Computed values

| Formula | Space group | System | Theory | Remark | Density of states within about 0.4 eV of the Fermi level [states/eV per atom] |
|---|---|---|---|---|---|
| ZrTe₂ | P3̄m1 | point defect Oᵢ⁰, 27-atom supercell | PBE | - | 0.326 |
| NbC | F4̄3m | point defect Cᵢ⁰, 32-atom supercell | PBE | - | 0.435 |
| PtGe₂ | Pnnm | - | WC | - | 0.360 |
| W₆Ta | P1̄ | - | PBEsol | - | 0.396 |
| TaNbCN | P3m1 | O substituting for N, 11.1% O | LAK | - | 0.469 |
| Ge₂SiC | Cm | point defect Ga(Ge) (next to 3 C and 1 Ge), 12.5% Ga-doped | PBE | - | 0.145 |
| C15 ZrV2 | Fd-3m | Sc substituting for Zr, 1 in 8 | SCAN | doubtful | 1.785 |
| Na₂Ti₂Sb₂O | I4/mmm | - | r²SCAN+rVV10 | - | 0.444 |
| alpha-WSi₂ | - | point defect Ga(Si), -0.5% equibiaxial strain parallel to (001), Ga doping level 25% | AM05 | - | 0.283 |
| YRh₃B | R3̄m | point defect Hf(Y), on 1 of 7 sublattice sites | LAK | doubtful | 0.474 |
| CaCu2O3 | Pmmn | - | LDA | doubtful: the average over energy may be far from the value at the Fermi level itself, and can even change the other way | 0.294 |
| TaNb2CN2 | P3m1 | Zr substituting for Nb (next to 3 C and 3 N), 1 in 8 | PBE | - | 0.439 |
| SnSTe | P3m1 | - | r²SCAN+rVV10 | - | 0.319 |
| Hf2ZrCN2 | P3m1 | neutral Hf vacancy (next to 3 C and 3 N), 24-atom cell | PBE | - | 0.169 |
| Ti₆AlSiC₄ | P6̄m2 | point defect B(C) (site 1 of 2), on 1 of 16 sublattice sites | PBEsol | - | 0.312 |
| NaCu₂ | Fd3̄m | point defect Pb(Na), on 1 of 8 sublattice sites | r²SCAN+SOC | - | 0.299 |